DFT results

Task: estimate the DFT (LDA) result for the (010) surface of Fe2Co (space group Cmmm, #65) (11.8 Å thick film).
Answer: largest spin moment on one atom 2.679 μB